Simulation summary

| Formula | Space group | Case | Functional | Remark | Formation energy ΔE_f with the Fermi level at the center of the bandgap [eV] | Thermodynamically stable charge state at E_F = E_VBM + E_g/2 [e] | Charge-state 0 formation energy (E_F at the VB maximum) [eV] |
|---|---|---|---|---|---|---|---|
| ordered Ge0.25Si0.75 | P-4m2 | tin substitutional on germanium, ordered alloy, chemical potentials referenced to the elemental phases | HSE | not checked against measurements | 0.57 | 0.00 | 0.57 |